DFT results

- gas-phase dissociative electron attachment e⁻ + GeMe3(NEt2) → GeMe2(NEt2) + CH3⁻: r2SCAN-D4//ωB97X-D3(BJ) (remark: not checked against measurements) thermodynamic energy threshold E_thr at 0 K 3.08 eV
- gas-phase dissociative electron attachment e⁻ + Et2O → CH3CH2OCH2 + CH3⁻, parent molecule: diethyl ether: r2SCAN-D4//ωB97X-D3(BJ) (remark: not checked against measurements) thermodynamic energy threshold E_thr at 0 K 3.46 eV
- the gas-phase dissociative ionization e⁻ + ZnHMe → ZnH⁺ + CH3 + 2 e⁻: CCSD(T)//ωB97X-D3(BJ) (remark: not checked against measurements) thermodynamic energy threshold E_thr at 0 K 11.04 eV
- gas-phase dissociative electron attachment e⁻ + PCl2(NEtMe) → PCl(NEtMe)⁻ + Cl: r2SCAN-D4//ωB97X-D3(BJ) (remark: not checked against measurements) thermodynamic energy threshold E_thr at 0 K 2.35 eV
- the gas-phase dissociative electron attachment e⁻ + Al(NH2)3 → Al(NH2)2 + NH2⁻: CCSD(T)//ωB97X-D3(BJ) (remark: not checked against measurements) thermodynamic energy threshold E_thr at 0 K 3.88 eV
- the gas-phase dissociative ionization e⁻ + Ga(GeH3)Cl2 → Ga(GeH3)Cl + Cl⁺ + 2 e⁻: B2GP-PLYP-D3(BJ)//ωB97X-D3(BJ) (remark: not checked against measurements) thermodynamic energy threshold E_thr at 0 K 17.11 eV
- the gas-phase dissociative ionization e⁻ + AlH2(iPr) → AlH(iPr) + H⁺ + 2 e⁻: PBE0-D3(BJ)//ωB97X-D3(BJ) (remark: not checked against measurements) thermodynamic energy threshold E_thr at 0 K 16.98 eV
- formation of the RuCl⁺/O⁻ ion pair in electron collisions with free RuOCl molecules: B2GP-PLYP-D3(BJ)//ωB97X-D3(BJ) (remark: not checked against measurements; a ground state's spin is unsure) thermodynamic energy threshold E_thr at 0 K 11.67 eV